{"compound": "Ba2BiAs2", "space_group": "Fmmm", "method": "PBE", "net magnetic moment [μB per atom]": 0.00}
{"compound": "calcium zirconium borate", "space_group": "R-3c", "method": "r2SCAN", "net magnetic moment [μB per atom]": 0.00}
{"compound": "Cs2RuI6", "space_group": "I4/mmm", "method": "r2SCAN+rVV10", "net magnetic moment [μB per atom]": 0.00}
{"compound": "SrFeAlO₄", "space_group": "C2/m", "method": "r2SCAN+U+rVV10", "net magnetic moment [μB per atom]": 0.00}
{"compound": "CsFeF₄", "space_group": "P-62m", "method": "r2SCAN+U", "net magnetic moment [μB per atom]": 0.00}
{"compound": "CsRbCr2Cl6", "space_group": "Cc", "method": "r2SCAN+rVV10", "net magnetic moment [μB per atom]": 0.00}
{"compound": "ScAl₃O₆", "space_group": "R3", "method": "HSE06", "net magnetic moment [μB per atom]": 0.00}
{"compound": "CsRbK4P2", "space_group": "R-3m", "method": "r2SCAN+rVV10", "net magnetic moment [μB per atom]": 0.00}
{"compound": "NaAcTc₂O₆", "space_group": "R32", "method": "r2SCAN+rVV10", "net magnetic moment [μB per atom]": 0.00}
{"compound": "FrFeF₃", "space_group": "C2/c", "method": "HSE06", "net magnetic moment [μB per atom]": 0.80}
{"compound": "Y₅Co₄C₈Cl₂", "space_group": "Amm2", "method": "PBE", "net magnetic moment [μB per atom]": 0.00}
{"compound": "nickel chromate", "space_group": "Cmcm", "method": "HSE06", "net magnetic moment [μB per atom]": 0.00}
{"compound": "potassium perchlorate", "space_group": "I4₁/a", "method": "r2SCAN", "net magnetic moment [μB per atom]": 0.00}
{"compound": "Ca₂Bi₄O₇I₂", "space_group": "Cmm2", "method": "r2SCAN+rVV10", "net magnetic moment [μB per atom]": 0.00}
{"compound": "Li2Mn3S4", "space_group": "Pban", "method": "r2SCAN+rVV10", "net magnetic moment [μB per atom]": 0.00}
{"compound": "NaPdF₃", "space_group": "Cmcm", "method": "PBE", "net magnetic moment [μB per atom]": 0.00}
{"compound": "ScNiGa₂", "space_group": "Cmcm", "method": "r2SCAN", "net magnetic moment [μB per atom]": 0.00}
{"compound": "(C₄H₈O₂)(C₂I₄)", "space_group": "P-1", "method": "r2SCAN+D4", "net magnetic moment [μB per atom]": 0.00}
{"compound": "K₂NiMnTe₃", "space_group": "Cm", "method": "r2SCAN", "net magnetic moment [μB per atom]": 0.00}
{"compound": "ThMoO₄(TeO₃)", "space_group": "P3m1", "method": "r2SCAN+D4", "net magnetic moment [μB per atom]": 0.00}
{"compound": "LaGaGe", "space_group": "I4₁md", "method": "r2SCAN", "net magnetic moment [μB per atom]": 0.00}
{"compound": "MoIr₃", "space_group": "Pmmn", "method": "r2SCAN", "net magnetic moment [μB per atom]": 0.00}
{"compound": "Ta₄WReB₄", "space_group": "P4/m", "method": "PBE", "net magnetic moment [μB per atom]": 0.00}
{"compound": "GaTeBr", "space_group": "Pnnm", "method": "PBE", "net magnetic moment [μB per atom]": 0.00}
{"compound": "LiFeCr₂O₈", "space_group": "C2/m", "method": "r2SCAN+U", "net magnetic moment [μB per atom]": 0.00}
{"compound": "NaNbN₂", "space_group": "R-3m", "method": "r2SCAN+rVV10", "net magnetic moment [μB per atom]": 0.00}
{"compound": "cesium tetraiodogallate", "space_group": "I-4", "method": "r2SCAN+rVV10", "net magnetic moment [μB per atom]": 0.00}
{"compound": "beta-Li3TaO4", "space_group": "C2/c", "method": "HSE06", "net magnetic moment [μB per atom]": 0.00}
{"compound": "YCuP₂", "space_group": "P4/nmm", "method": "PBE", "net magnetic moment [μB per atom]": 0.00}
{"compound": "CsTcH8", "space_group": "P-62m", "method": "r2SCAN", "net magnetic moment [μB per atom]": 0.00}
{"compound": "Si₆P₃H₁₁", "space_group": "P1", "method": "r2SCAN", "net magnetic moment [μB per atom]": 0.00}
{"compound": "Ruddlesden-Popper Sr₂MnO₄", "method": "r2SCAN", "net magnetic moment [μB per atom]": 0.00}